Calculated properties

At the DFT-r2SCAN level, F₅HK₆ (space group C2/m, no. 12) shows an electric field gradient Vzz at H of 0.00 ×10²¹ V/m².

According to r2SCAN+U, Cs₂O₁₂ReU₃ (space group R-3m, no. 166) has a density of states effective mass for electrons of 9.5 m0, an effective density of states in the conduction band at 300 K of 7.3e+20 cm^-3, an energy separation to the next conduction band of the same spin of 0.00 eV, a valence-band hole effective mass of 44 m0, a valence band DOS mass of 18 m0 and a valence band effective density of states Nv at 300 K of 2e+21 cm^-3.

At the DFT-r2SCAN level, Rh₃ScSi₇ (space group R-3c, no. 167) shows an electronic DOS at the Fermi energy of 0.13 per eV per atom.

According to DFT-r2SCAN, MgPdAgAl (space group F-43m) has a nearest-neighbour bond length d(Mg–Ag) of 2.74 angstrom, a nearest-neighbour bond length d(Mg–Pd) of 2.74 angstrom and a nearest-neighbour bond length d(Pd–Al) of 2.74 angstrom.

At the DFT-r2SCAN level, Hf₂IrMn (space group P4/mmm, no. 123) shows an ε1 at 633 nm of 9.9 and an ε2 at 633 nm of 19.

According to DFT-r2SCAN, CrNi₆Zn (space group P4/mmm, no. 123) has a computed bandgap of 0.00 eV.

At the r2SCAN+U level, Br₆NpRb₂ (space group P4/mnc, no. 128) shows a max. atomic-sphere spin moment ms of 2.98 μ_B, a mean spin splitting ⟨ΔEs⟩ of the filled bands (topmost 1 eV) of 0.008 eV and an avg. spin splitting (CBM to CBM + 1 eV) of 0.00 eV.

According to DFT-r2SCAN, LaRuGe (space group P4/nmm) has a 4s-projected electron count per Ge site in the occupied bands of 1.3, a band center ε_4s − EF of occupied Ge states of -9.00 eV, a 4p-projected electron count per Ge site in the occupied bands of 2.8 and a band center ε_4p − EF of occupied Ge states of -3.00 eV.

According to r2SCAN+rVV10, SSb (space group P-3m1, no. 164) has an electronic DOS at the Fermi energy of 0.044 per eV per atom.

At the DFT-r2SCAN level, PdAu2Zn6 (space group Immm) shows an ε2^inter(0.5 eV) of 68, an ε2^inter(0.75 eV) of 49, an ε2^inter(1 eV) of 41, an ε2^inter(1.25 eV) of 29, an ε2^inter(1.5 eV) of 19 and an ε2^inter(2 eV) of 9.7.

At the r2SCAN+U level, O₁₂P₄Pu (space group C2/m, no. 12) shows a Pu-projected spin moment magnitude from a calculation with spin-orbit coupling of 3.45 μ_B and a total ms (with SOC) of 3.84 μB per formula unit.

According to r2SCAN+rVV10, C₁₀H₁₀N₂ (space group P2₁, no. 4) has a nearest-neighbour bond length d(C–H) of 1.08 angstrom, a nearest-neighbour bond length d(C–N) of 1.16 angstrom and a first-neighbor distance r(C–C) of 1.37 angstrom.

At the DFT-r2SCAN level, As₂ScTi₂Zr (space group I4mm, no. 107) shows a ρλ product along the least favorable axis of 49.8 ×10⁻¹⁶ Ω m².

At the DFT-r2SCAN level, AgCaInY (space group F-43m, no. 216) shows an ε2^inter(0.5 eV) of 52, an ε2^inter(0.75 eV) of 28, an ε2^inter(1 eV) of 21, an ε2^inter(1.25 eV) of 11, an ε2^inter(1.5 eV) of 7.4 and an ε2^inter(2 eV) of 13.

At the DFT-r2SCAN level, GaGe₃Ni₄ (space group Cm, no. 8) shows a C44 of 81.3 GPa, a C55 of 56.4 GPa, a C66 of 81.3 GPa, a C15 of -7.9 GPa, a C25 of 1.5 GPa and a C35 of -29.5 GPa.

At the r2SCAN+U level, Nd4V5Si4O22 (space group P-1) shows a valence-band hole effective mass at an angle of 14° to the reciprocal axis a* of 1.5 m0 and a hole effective mass mh* at 13° from [010] of 2.0 m0.

According to r2SCAN+rVV10, F₅V (space group P2₁, no. 4) has a CBM effective mass of 8.40 m0.

At the r2SCAN with spin–orbit coupling level, B₂Bi₂O₇Sr (space group P6₃/m, no. 176) shows a valence-band spin splitting of 0.00 meV, a VB spin-splitting coefficient α of 0.00 eV Å, a spin-splitting energy ΔE (CB) of 0.00 meV and a CB spin-splitting coefficient α of 0.00 eV Å.

According to DFT-r2SCAN, Cu₄Ge₃La₂Pt (space group P-4m2, no. 115) has an ε2^inter(3 eV) of 10 and an ε2^inter(5 eV) of 8.0.

According to r2SCAN+rVV10, La₃S₂Te (space group P-3m1, no. 164) has a 5d-projected electron count per La site in the occupied bands of 2.1, a 4f-projected electron count per La site in the occupied bands of 0.2, a band center ε_4f − EF of occupied La states of -2.25 eV, a 5s-projected electron count per Te site in the occupied bands of 1.6, a band center ε_5s − EF of occupied Te states of -12.06 eV and a 5p-projected electron count per Te site in the occupied bands of 4.4.

At the DFT-r2SCAN level, Au₆Ba₂PdPt (space group C2/m, no. 12) shows a CIELAB lightness L* of 76, a CIE a* of -2, a CIELAB yellow-blue coordinate b* of -1 and a CIELAB chroma C* of 3.

At the DFT-r2SCAN level, Hf₄RhZn (space group P4/mmm, no. 123) shows a C11 of 217 GPa, a C12 of 96.0 GPa, a C13 of 106 GPa, a C33 of 168 GPa, a C44 of 84.6 GPa and a C66 of 59.8 GPa.

According to r2SCAN shifted to the HSE06 gap, TaSb3O8 (space group Pc) has a direct absorption onset at α = 1 μm⁻¹ of 3.96 eV, a computed E_onset − Eg of 0.45 eV, a direct absorption onset at α = 10 μm⁻¹ of 4.39 eV, an α at 589 nm (direct transitions only) of 0.00 per μm and a maximum theoretical PV efficiency for a 0.5-micrometer-thick absorber (direct absorption only) of 0.1 %.

According to r2SCAN+rVV10, As₂SiTe₃Y₆ (space group C2/m, no. 12) has a ρλ product along the least favorable axis of 34.5 ×10⁻¹⁶ Ω m².

At the DFT-r2SCAN level, Ca2Ag2Ge (space group C2/m) shows an ε2^inter(3 eV) of 6.7 and an ε2^inter(5 eV) of 4.5.

At the DFT-r2SCAN level, CCo₂IrMg (space group P4/mmm, no. 123) shows a max. atomic-sphere spin moment ms of 1.40 μ_B and an E(best non-AM order) − E(best AM order) of -192 meV per magnetic atom.

At the DFT-HSE06 level, Br₉C₂Pr₅ (space group P2₁/c, no. 14) (remark: 4f levels left out) shows a computed lowest direct bandgap of 2.14 eV.

According to DFT-r2SCAN, Zr3NiGe3 (space group C2/m) has an avg. Bader vol. (Zr) of 15.3 Å3, an avg. Bader vol. (Ni) of 14.4 Å3 and an avg. Bader vol. (Ge) of 20.6 Å3.

According to DFT-r2SCAN, Mg₂PtZn₆ (space group P-3m1, no. 164) has a σ_abs/V for a small spherical nanoparticle in water at λ = 400–700 nm of 14 μm²/μm³ and a σ_abs/V for a small spherical nanoparticle in water at λ = 700–1350 nm of 2.4 μm²/μm³.

At the r2SCAN shifted to the HSE06 gap level, Li2CuHgF8 (space group C2/m) shows an index of refraction at 34° to the a-axis for a wavelength of 589 nm of 1.54, a refractive index at 589 nm at 40° to the c axis of 2.19 and a refractive index nb at 589 nm of 4.37.

At the DFT-HSE06 level, C₁₀H₁₃AgO₂S₂ (space group P-1, no. 2) shows a computed lowest direct bandgap of 3.75 eV and a computed band gap in the presence of spin-orbit coupling of 3.74 eV.

At the DFT-r2SCAN level, Ir₃La₂P₄Ti (space group P-4m2, no. 115) shows an electric field gradient Vzz at La of 2.84 ×10²¹ V/m², a (Vxx − Vyy)/Vzz at the La site of 0.67, a La quadrupolar coupling constant CQ (absolute value) of 14.2 MHz, a highest nuclear quadrupole resonance frequency of lanthanum of 2.89 MHz, an electric field gradient Vzz at Ti of 1.82 ×10²¹ V/m² and a (Vxx − Vyy)/Vzz at the Ti site of 0.00.